| crystal | case | theory | remark | nearest-neighbor distance of Co [Å] |
|---|---|---|---|---|
| Co atom inserted into amorphous WO3 | for q = +3, averaged over cells with only the lowest-energy site of each counted | r2SCAN | this method missed its lab check; a learned potential made the glass | 1.76 |